Calculated properties

wurtzite CdSe was studied in SevenNet-0 (machine-learned potential) (remark: without LO-TO splitting), where its ω_max(Γ) equals 167 cm^-1. Within HSE06, Ge5Si3 [P3m1, #156] (biaxially strained by +1% in the (0001) plane) is found to have a computed electronic band gap of 0.78 eV. La2MoN2O2 [P-6m2] (at 5 GPa) was studied in PBE, where its V/N equals 14.9 Å³/atom. Within PBEsol, AlGaAs2 [Ima2, #46] is found to have a computed electronic band gap of 0.65 eV. Within PBEsol, HfZrNb2O8 [Pm] (remark: doubtful) is found to have an electronic density of states near the Fermi level (within about 0.4 eV) of 0.422 states/eV per atom. Within GW (G0W0@PBE), cubic AlSb (biaxially strained by -1.5% in the (001) plane) is found to have a computed Eg (direct) of 2.465 eV. Experimentally, unstrained AlSb (zincblende, F-43m) has a smallest direct gap of 2.22 eV (298 K, electroreflectance). MoTiN [Imma, #74] (+1% strain along the [010] axis, no transverse cell relaxation) was studied in PBEsol, where its electronic density of states near the Fermi level (within about 0.2 eV) equals 0.607 states/eV per atom, its strain-induced change in total energy equals 1.758 meV/atom and its uniaxial normal stress (compression negative) equals 4.883 GPa. Within PET-OMAD-S (machine-learned potential), PbGeTi2O6 [P4/mmm, #123] (at 5 gigapascals) is found to have a V/N of 11.4 Å³/atom. ilmenite BiAgO3 (uniaxial strain ε = +3.6% along [0001]) was studied in PBEsol, where its electronic density of states near the Fermi level (within about 0.2 eV) equals 0.730 states/eV per atom, its strain-induced change in total energy equals 2.783 meV/atom and its uniaxial normal stress (compression negative) equals 1.803 GPa. Within rSCAN, HfCuN2 [P3m1, #156] (uniaxial strain ε = -3% along [0001]) is found to have an electronic density of states near the Fermi level (within about 0.2 eV) of 0.813 states/eV per atom and an avg. Fermi velocity vF of 2.662 10⁵ m/s. Co2PdPtCu4 [P4mm] (at 15 GPa) was studied in PBEsol, where its total magnetic moment per atom equals 0.46 μ_B/atom. Within PBE, Mo4Ru [I4/mmm, #139] is found to have a lattice constant a of 2.709 Å, a length of lattice vector c of 21.33 Å, a density ρ of 10.29 g/cm³, a mean nearest-neighbour distance of 2.709 Å, a distance from ruthenium to the closest atom in its first coordination shell of 2.709 Å and a maximum first-shell Ru–neighbour separation r_max of 2.721 Å.